| Compound | Space group | Method | Calculated band gap [eV] |
|---|---|---|---|
| Al1 Co1 Rh1 Y2 | #44 | DFT-r2SCAN | 0.0 |